At the harmonic transition-state theory on rev-vdW-DF2 level, the reaction N2H4* → 2 NH2* on Ru(0001) precovered with 1.3 dmbd per nm² (1.59 nm² cell, dmbd: 2,3-dimethylbutadiene) (remark: this method missed its lab check on clean surfaces' barriers; any barrier to entering the layer is left out) shows a log10 of the reactive sticking coefficient at 300 °C, neglecting site blocking by the layer of 0.0.

According to rev-vdW-DF2, AlH$_3$ on Al-terminated Ni$_2$Al$_3$(10-11) has an adsorption zero-point energy difference, adsorbed minus free state of 0.09 eV, a q$_{Bader}$(ads) of -1.37 e, an adsorption-induced work function change at a coverage of one adsorbate per 1.21 nm² of 0.19 eV and a highest harmonic wavenumber of the adsorbate of 1353 cm⁻¹.

At the DFT-r2SCAN level, cobalt diffusing by the vacancy mechanism in Pd$_2$Si [P-62m, hexagonal] (replacing palladium, with a palladium-site vacancy as its partner) shows a Bader charge of Co in the lowest-energy configuration of -0.25 e, a magnetic moment of Co in the lowest-energy state of 0 Bohr magnetons, a defect relaxation volume in the ground state of -11.1 Å^3, a shortest Co-Si distance in the lowest-energy state of 2.27 angstrom and a shortest Co-Pd distance in the lowest-energy state of 2.75 angstrom.

According to DFT-r2SCAN, ZB AlN containing 25% strontium and 25% germanium (cation basis) (fully relaxed, single Al$_{24}$Sr$_{12}$Ge$_{12}$N$_{48}$ SQS) (remark: not checked against measurements) has a total energy difference with respect to the wurtzite phase of 127.0 meV per formula unit.

According to B2GP-PLYP-D3(BJ)//ωB97X-D3(BJ), the gas-phase dissociative electron attachment e⁻ + NiF(iPr-amd) → Ni(iPr-amd)⁻ (rearranged) + F (iPr-amd: N,N'-diisopropylacetamidinato) (remark: not checked against measurements; lacks the spin-orbit correction) has an E$_{th}$ (thermochemical, 0 K) of 4.21 eV.

According to DFT-PBEsol, the band of the bend of OH bonded to two Hf (mixed with the bend of SiH bonded to Hf and two O; the 2nd highest in wavenumber of 4 such; one mode per cell) at the reacting site after the step O-H* + SiH3(NSi2H6) → O-SiH3* + disilazane on hydroxylated monoclinic HfO2(-111), with 2.3 terminal OH and 2.3 bridging OH per nm² (1.3 nm² cell) (remark: such values missed their lab check in r2SCAN+rVV10; the product may have lower forms) has a wave number (harmonic) of 925 cm⁻¹.

According to DFT-r2SCAN, an O atom (neighbours Ga at 1.91 Å (which has 5 O), Zn at 1.97 Å (4 O), Ga at 1.98 Å (4 O), In at 2.23 Å (6 O); 2.34 Å from the defect) at an O vacancy (charge 0; the missing O was bonded to 1 In, 2 Ga and 1 Zn; nearest metals In at 1.6 Å, Ga at 1.6 Å, Ga at 2.7 Å, Zn at 3.1 Å and Ga at 3.2 Å) in amorphous 3:2:1 indium-gallium-zinc oxide (remark: not checked against measurements; a learned potential made the glass; the structure isn't a minimum in HSE06; with the core hole its sign may differ) has an initial-state ΔBE(O 1s) vs. the O mean in the defect-free film of 0.40 eV and an initial-state O 1s core-level binding energy shift relative to the same atom in the defect-free structure of 0.33 eV.

According to transition-state theory on r²SCAN+rVV10, the reaction N-H* + HfBr4 → N-HfBr3* + HBr (first ligand exchange) on β-Si$_3$N$_4$(0001) terminated with 6.0 NH$_2$ and 6.0 NH groups per nm² (1.50 nm² slab cell) (remark: this method missed its lab check on barriers; a lower path may exist; the products lie above the transition state) has a log k (base 10, s⁻¹) referenced to the adsorbed state, T = 100 °C of 2.7, a log k (base 10, s⁻¹) referenced to the adsorbed state, T = 200 °C of 4.7 and a log k (base 10, s⁻¹) referenced to the adsorbed state, T = 300 °C of 6.0.

According to r²SCAN+rVV10, Zn and Ti co-doped wurtzite AlN (16.7% and 16.7% of cation sites, respectively) (ε = +3% (biaxial), (0001) film, Al$_{32}$Zn$_8$Ti$_8$N$_{48}$ SQS supercell, collective wurtzite-to-wurtzite inversion via the layered-hexagonal geometry) (remark: this method missed its lab check; real films switch at far lower fields) has an E$_c$,int from the path's maximum slope, forward direction of 15.6 MV/cm and an intrinsic switching field from the maximum slope of the energy path, backward of 15.0 MV/cm.

At the r²SCAN+rVV10 level, polar orthorhombic (Pca21) ZrO2 with Sr on 3.12% of the cation sites and Mo on 3.12% of the cation sites (stress-free, one quasi-random Zr30SrMoO64 cell, uniform polarization reversal with the polar and spacer layers swapping roles) shows a V/N$_{cation}$ at the transition state of 34.37 Å^3 and a calculated bandgap (at the transition state) of 2.44 eV.

According to DFT-HSE06, zirconium-site yttrium next to zirconium-site yttrium in HfZrO$_4$ [Pc, monoclinic] (polar orthorhombic phase, Hf and Zr in alternate (001) planes, charge -1, spin 1/2, about C1 symmetry, nucleus: Hf with 7 O at 2.09 to 2.25 Å, 2.1 Å from the atom with the most spin) (remark: this charge is never the stable one; the isotropic part lacks core polarization) has a ¹⁷⁷Hf principal hyperfine coupling constant (smallest in magnitude) of -19.0 MHz, a ¹⁷⁷Hf HFC principal value A$_{ii}$ (second largest in magnitude) of -19.4 MHz and a ¹⁷⁷Hf principal hyperfine coupling constant (largest in magnitude) of -21.2 MHz.

At the B2GP-PLYP-D3(BJ)//ωB97X-D3(BJ) level, the gas-phase dissociative ionization e⁻ + Ru(acac)2(cod) → Ru(acac)(cod)⁺ + acac + 2 e⁻ (acac: acetylacetonato, cod: 1,5-cyclooctadiene) (remark: not checked against measurements) shows an E$_{th}$ (thermochemical, 0 K) of 9.64 eV.

At the DFT-r2SCAN level, aluminum-site hafnium next to an aluminum-site vacancy in alpha-Al$_2$O$_3$ [R-3c, rhombohedral] (q = -2) shows a Bader charge on a single Al atom at 5.0 Å from the defect centre of 2.52 e.

At the rev-vdW-DF2 level, the reaction SiH3Cl* → SiH3* + Cl* on Si-terminated C54-TiSi2(111) precovered with 15.4 F per nm² (1.36 nm² cell) (remark: this method missed its lab check on clean surfaces' barriers; the surface itself rearranges; the layer rearranges into a lower form than its reference; the layer has a lower arrangement that the search missed; the barrier may be too high, as the path starts above the reactants' lowest state; counts from the reactant's rearranged layer; the top may be too high, as its layer is in a higher form than the reactant's; may include a further rebuilding of the surface) shows a barrier height from the adsorbed reactant to the transition state of 1.89 eV.

At the DD-PBE0 on HSE06 geometries level, oxygen-site fluorine next to silicon-site phosphorus in Si$_2$N$_2$O [Cmc2$_1$, orthorhombic] (charge -1, spin 1/2, about C1 symmetry, nucleus: Si with 1 O at 1.62 Å, 3 N at 1.71 to 1.74 Å and 1 P at 2.49 Å, 2.49 Å from the atom with the most spin) (remark: this charge is never the stable one; the isotropic part lacks core polarization) shows a ²⁹Si Fermi contact term of 6.93 MHz and an axial spin-dipolar term b of the ²⁹Si A-tensor (A∥ = a$_{iso}$ + 2b) of -6.55 MHz.

According to HSE06 ΔSCF on r²SCAN+rVV10 geometries, an O atom (in C5H7O2; bonded to C, and to C of the surface) of reacted acetylacetone (enol) (split into C5H7O2 (on C) and H (on C)) on bare (100) face of diamond, reconstructed 2×1 with symmetric dimers (surface coverage 0.99 nm⁻²) (remark: not checked against measurements; other products may be lower) has a shift in oxygen 1s binding energy from that of oxygen bonded to carbon in acetylacetone vapor of 0.74 eV.

According to DFT-r2SCAN, an O atom (bonded to 1 In, 1 Ga and 1 Zn; 3.04 Å from the defect) at an O vacancy (charge 0; the missing O was bonded to 1 In, 1 Ga and 2 Zn; nearest metals In at 1.6 Å, Ga at 1.9 Å, Zn at 2.1 Å, Zn at 2.1 Å and Zn at 3.5 Å) in amorphous 1:3:6 indium-gallium-zinc oxide (remark: such values missed their lab check; a learned potential made the glass) has a ¹⁷O quadrupole coupling constant (C_Q) of 3.94 MHz and an EFG tensor asymmetry of 0.11.

At the LAK on r²SCAN geometries level, an O atom (bonded to 3 Ga; 3.36 Å from the defect) at interstitial H (charge -1; as H on metal; nearest metals Ga at 1.6 Å, Ga at 1.8 Å, Ga at 3.3 Å, Ga at 3.3 Å and Ga at 3.4 Å) in glassy Ga$_2$O$_3$ (remark: such values missed their lab check; a learned potential made the glass; usually not the lowest form at this charge) shows a ¹⁷O quadrupole coupling constant (C_Q) of -4.67 MHz.

At the DFT-r2SCAN level, monoclinic Hf$_{0.5}$Zr$_{0.5}$O$_2$, space group P21/c, with Sr on 3.12% and Ta on 6.25% of cation sites (fully relaxed, single Zr$_{15}$Hf$_{14}$Ta$_2$SrO$_{64}$ SQS) (remark: not checked against measurements) shows a pseudocubic lattice parameter, shortest axis of 5.139 angstrom, an intermediate pseudocubic lattice constant of 5.213 angstrom and a longest pseudocubic lattice parameter of 5.314 angstrom.

At the ωB97X-D3(BJ) level, the reactant complex for gas-phase oxidative addition of CH$_3$OH to CuI to give CuH(CH$_3$O)I (spin singlet) shows an interatomic distance R(O-H) for the bond cleaved during the reaction of 0.96 angstrom, a MBO of the O–H bond that breaks in the reaction of 0.95, a d(Cu–O) for the bond formed by the reaction of 1.98 angstrom, a Cu-O Mayer bond order (bond formed by the reaction) of 0.34, a d(Cu–H) for the bond formed by the reaction of 2.54 angstrom and a Cu-H Mayer bond order (bond formed by the reaction) of 0.00.

At the DFT-r2SCAN level, an O atom (bonded to 1 Ga and 3 Zn; 2.87 Å from the defect) at interstitial H (charge -1; as a hydroxyl; nearest metals Ga at 2.3 Å, Zn at 2.4 Å, Zn at 2.6 Å, Zn at 2.7 Å and Zn at 3.0 Å) in amorphous GaZnO_x (Ga/Zn = 1/2) (remark: such values missed their lab check; a learned potential made the glass; metals trap two of the electrons, and in HSE06 such forms are almost never as stable as charge +1; includes a lasting rearrangement of the glass) shows a ¹⁷O quadrupole coupling constant (C_Q) of -3.13 MHz and an EFG tensor asymmetry of 0.10.

According to optB86b-vdW on r²SCAN geometries, calcium diffusing by the vacancy mechanism in ScAl [Pm-3m, cubic] (from substitutional Ca on the Al sublattice plus an Al vacancy, the most stable pair having Ca on an Sc site) (remark: not checked against measurements; the host rearranges differently round the pair and the lone vacancy) has a vacancy–solute binding energy, positive for attraction of 0.33 eV.

At the B2GP-PLYP-D3(BJ)//ωB97X-D3(BJ) level, the gas-phase dissociation TaCl4(hfac) → TaCl3(hfac) + Cl (hfac: hexafluoroacetylacetonato) (remark: not checked against measurements) shows a bond cleavage energy at 0 K of 3.40 eV.

At the rev-vdW-DF2 level, the band of the skeletal bend at N bonded to two C and two Ir (mixed with the rock of CH3 bonded to N; the higher in wavenumber of 2 such; one mode per cell) at the reacting site after the step SiMe3* → SiMe2* + Me* (earlier: SiMe3(NMe2) dissociates at its bond to NMe2) on clean (111) surface of iridium (lateral cell size 1.0 nm²) (remark: such values missed their lab check in r2SCAN+rVV10; the product may have lower forms) shows a wave number (harmonic) of 520 cm⁻¹.

At the DFT-r2SCAN level, an O atom (bonded to 2 In and 2 Zn at 1.98 to 2.27 Å) in amorphous 2:1:2 indium-gallium-zinc oxide (quenched sample no. 5, free of defects) (remark: such values missed their lab check; a learned potential made the glass) shows a ¹⁷O quadrupole coupling constant (C_Q) of 6.07 MHz and an EFG tensor asymmetry of 0.58.

At the r²SCAN+rVV10 level, a neutral Sb atom on N's site in H-terminated GaN(0001)-(2×2) with N adatoms (1.05 nm² slab cell) (remark: includes a rearrangement of the surface) shows a mean length of the Sb atom's bonds to the host (in an adatom's place) of 2.70 Å, a mean Sb–host bond length with Sb one atomic layer below the topmost layer of 2.59 angstrom and an average antimony–host bond distance in the fourth atomic layer of 2.55 angstrom.

At the ωB97M-V/C-PCM//B3LYP-D4 level, the reaction of H$_3$O⁺(aq) with the GeO$_2$ model cluster Ge(OH)$_3$-OGe(OH)$_3$ that hydrolyzes the Ge–O bond (associative pathway, 4 additional explicit waters, etchant concentration 1 mol/L) (remark: this method missed its lab check; the change with temperature is unreliable; probably too high, as the hydronium must stay beside the bond) shows a log10 of the pseudo-first-order Eyring rate constant per bond in s⁻¹ at 80 °C and 1 mol/L etchant of 2.8 and a log10 of the pseudo-first-order Eyring rate constant per bond in s⁻¹ at 160 °C and 1 mol/L etchant of 2.5.

At the RPBE//rev-vdW-DF2 level, the reaction MoHCp(CO)3* + O* → MoH(CO)3* + cyclo[CH(O)CHCHCHCH]* on Mo(110) precovered with 11.4 O per nm² (simulation cell of 1.75 nm² in the surface plane) (remark: the layer has a lower arrangement that the search missed; the barrier may be far too high, as the path may not begin at the reactant's lowest pose; only an estimate, as no saddle converged; the clean surface's cell may differ in width; the clean surface's value is doubtful) shows a difference in gas-referenced transition-state energy between the covered and clean surfaces (covered − clean) of 3.31 eV.

At the DFT-PBEsol level, the band of the O-H stretch of weakly hydrogen-bonded OH bonded to Hf and Si (one mode per cell) at the reacting site after the step O-H* + O-Hf(OMe)3* → (O)2Hf(OMe)2* + MeOH (earlier: Hf(OMe)4 monomer binds at O-H and loses OMe as MeOH) on amorphous SiO2 with 4.1 OH per nm² (1.5 nm² cell) (remark: not checked against measurements; one small patch, and a learned potential made the glass; the product may have lower forms) shows a surface-normal component of the infrared intensity per cell of 34 km/mol.

At the DFT-HSE06 level, a Hf atom (bonded to 6 O at 2.00 to 2.20 Å; 2.5 Å from the defect's centre; 4.9 Å into the amorphous HfO2 from the interface) at an O vacancy (charge +2; 3.3 Å into the amorphous HfO2 from the interface) in a stack of HfO$_2$ on InGaZnO$_4$ (both amorphous) (remark: one small model of the interface) shows a ground-state IAO charge of Hf of 1.56 e.

According to r²SCAN+rVV10, polar Pca2₁ HfO$_2$ with cation-site fractions of 6.25% Y and 6.25% Ta ((001) thin film, 0% epitaxial strain, one Hf$_{28}$Y$_2$Ta$_2$O$_{64}$ SQS supercell, lowest unconstrained path found for ferroelectric switching of 32 f.u.) (remark: not checked against measurements) has a ferroelectric switching barrier of 37.7 meV per formula unit.

At the DFT-r2SCAN level, interstitially incorporated Bi in amorphous Ta$_{40}$W$_{35}$Si$_{25}$ (largest interstitial voids as initial sites, relaxed, arithmetic mean over sites) (remark: a learned potential made the glass) shows a net atomic charge of Bi from Bader analysis, saddle point of the easiest hop of -0.36 e, a V$_{Bader}$(Bi) at the lowest-barrier saddle point of 22.2 Å^3, a local magnetic moment of Bi at the transition state of the lowest-barrier jump of 0 Bohr magnetons and a distance from Bi to its nearest atom at the easiest hop's saddle of 2.69 angstrom.